At the r²SCAN level, Pt migration by the vacancy mechanism in Mo3Al in Pm-3n (on Mo's site, paired with a vacancy of Mo) shows a m_Pt at the TS of 0 μB, a relaxation volume at the saddle point of -0.3 Å3, a minimum Pt-Mo distance at the transition state of 2.57 Å and a minimum Pt-Al distance at the transition state of 2.59 Å.